Within r2SCAN+rVV10, V_{O}^0 (4-fold site) in CaBi2ZrO6 (R3, No. 146) (30-atom supercell, elemental reference states) is found to have a defect formation energy of 4.5 eV.
Within DFT (PBEsol), N_{B} in Mn2AlB2 MAB phase (1 of 10 replaced) is found to have a density of states N(E) averaged over approximately E_F ± 0.4 eV of 0.641 states/eV per atom, a DOS spin polarization near E_F of 26.00 %, a total spin moment m_s of the cell of 6.065 μ_B and a maximum atom-resolved spin moment of 0.824 μ_B.
Within DFT (PBEsol), the (11-20) face of FeCo5Pd2 (P3m1, No. 156) (6.4 Å slab) is found to have a vacuum work function of 4.6 eV.
S_{i}^0 in Tl2Au4S3 (Pmmn, No. 59) (36-atom supercell, elemental reference states) was studied in r2SCAN+D3(BJ), where its defect formation energy equals 0.8 eV.
Cl_{F} in a sheet of TiF (1 of 18 replaced) was studied in hybrid DFT (HSE06), where its vacuum work function equals 3.8 eV.
Within PET-MAD-S 1.6 (machine-learned potential), Cd4ZnS3Se2 (Cm) is found to have an isotropic shear modulus μ (Hill approximation) of 18.25 GPa, a VRH-averaged elastic modulus E of 49.49 GPa, a ν (Hill average) of 0.356, a polycrystalline longitudinal elastic wave velocity v_l of 4.025 km/s, a transverse elastic wave velocity in the polycrystal of 1.902 km/s and a Debye temperature from elastic constants of 217.0 K.
Te_{S} (site 6 of 6) in HfTiS3Se (Cm, No. 8) (1 of 18 replaced) was studied in MACE-MPA-0+D3(BJ) (machine-learned potential), where its substitutional energy equals 1.1 eV.
Within DFT (r2SCAN), the (0 1 0) face of Sr4Ca3Au2 (C2/m, No. 12) (4.1 Å slab) is found to have a mean NN distance of 2.989 angstrom, a slab thickness between the outermost nuclei of 4.708 angstrom and a shortest interatomic distance d_min of 2.831 angstrom.